First-principles data

compound & space group & theory & unit cell dimension a [Å] & unit-cell parameter c [Å] \\
\hline
SnGe5 & P-3m1 & PBEsol & 4.101 & 20.40 \\